GeSi7 (R3), As substituting for Ge, 1 in 4
functional: LDA
density of states within about 0.4 eV of the Fermi level: 0.195 states/eV per atom

WTi$_3$Te$_6$S$_2$, nanosheet
functional: revPBE
density of states within about 0.4 eV of the Fermi level: 0.677 states/eV per atom
spin polarisation near the Fermi level: -0.21 %
largest spin moment on one atom: 0.345 μB